When cubic AlTe (Fm-3m, No. 225) is calculated with vdW-DF-cx, the calculated band gap is 0.0 eV.
We ran DFT-HSE06 on MgZrO3 (R3c) and found that its calculated least direct gap is 6.53 eV, its density is 4.75 g/cm³ and its energy above competing phases is 42 meV/atom.
When orthorhombic B₂FeMn (Pmc2₁, No. 26) is calculated with DFT-r2SCAN, the volume is 8 Å³/atom.
When cubic Dy₄InNi (F-43m, No. 216) is calculated with DFT-r2SCAN, the density is 8.92 g/cm³, the energy above competing phases is 8 meV/atom and the states at Fermi level is 0.96 per eV per atom.
When Ti3FeAs2 (P-4m2) is calculated with DFT-r2SCAN, the formation energy is -0.8 eV/atom.
When rhombohedral O₃Sn₂ (R-3, No. 148) is calculated with G0W0 with the Bethe-Salpeter equation (from r2SCAN), the calculated optical gap by G0W0 and the Bethe-Salpeter equation is 4.08 eV, the energy of the lowest direct exciton by G0W0 and the Bethe-Salpeter equation is 4.08 eV and the calculated binding energy of the exciton that the optical gap counts is 0.35 eV.
When a (110)-oriented surface of chalcopyrite CuGaSe₂ (I-42d, No. 122) is calculated with r2SCAN+rVV10, the surface energy is 0.6 J/m2.
We ran HSEsol on tetragonal AgGaTe₂ (I-42d, No. 122) and found that its calculated least direct gap is 1.21 eV, its density is 6.05 g/cm³ and its energy above competing phases is -54 meV/atom. Experimentally, AgGaTe2 (I-42d) has a band gap of 1.32 eV (chalcopyrite, 300 K) and a density of 6.05 g/cm³ (chalcopyrite, X-ray).
When CaCoNiSi2 (I-4m2) is calculated with DFT-r2SCAN, the density is 4.72 g/cm³, the energy above competing phases is 0 meV/atom, the cohesive energy is 4.75 eV/atom and the states at Fermi level is 0.44 per eV per atom.
When monoclinic GeO₆Si₂ (C2/c, No. 15) is calculated with DFT-r2SCAN, the magnetic moment is 0.0 μB/atom.
We ran DFT-r2SCAN on tetragonal FeGaRh₂ (I4/mmm, No. 139) and found that its magnetic moment is 1.1 μB/atom.
When HfVO4 (C2/m) is calculated with DFT-HSE06 (remark: the magnetic order is undecided), the magnetic moment is 0.0 μB/atom.